First-principles data

Ta2GeTe(010) surface [Imm2], 3.6 Å film by DFT-PBEsol => surface energy γ 1.73 J/m²